Within hybrid DFT (HSE06), AgBO2 [C2/c] is found to have a calculated band-gap energy of 3.27 eV. Within vdW-DF3-opt2, a Se dopant on a C site in MAX-phase Ti2GaC (substituted fraction x = 1/8) is found to have a density of states N(E) averaged over approximately EF ± 0.4 eV of 0.439 states/eV per atom. Within DFT (PBEsol), Ta4Nb5(10-10) [P-3m1] (film 12.0 angstroms in thickness) is found to have a WF of 3.93 eV. An In dopant on a Mg site in MgZr6Al [P4/mmm] (substituted fraction x = 1/4) was studied in r2SCAN+rVV10, where its substitution energy equals -1.45 eV. The (100) surface plane of CrP2 (chromium diphosphide) [C2/m] (film 14.1 angstroms in thickness) was studied in DFT (r2SCAN), where its density of states N(E) averaged over approximately EF ± 0.2 eV equals 0.340 states/eV per atom. Bi3TeSe3 [P21/m] was studied in hybrid DFT (HSE06) (remark: doubtful: it includes the strain energy of another functional's geometry), where its E_form equals -0.24 eV per atom. A Hf dopant on a Nb site in Nb3In [Pm-3n] (substituted fraction x = 1/24) was studied in BEEF-vdW (remark: doubtful: it includes the strain energy of another functional's geometry), where its substitution energy equals -0.13 eV. Within DFT (PBEsol), SrS3 (strontium trisulfide) [P-421m] is found to have a hole effective mass (harmonic mean over directions) of 1.032 m₀, a Hill shear modulus of 30.28 GPa, a VRH Young's modulus of 74.71 GPa, an elastic constant C11 of 80.79 GPa and an elastic constant C12 of 45.03 GPa.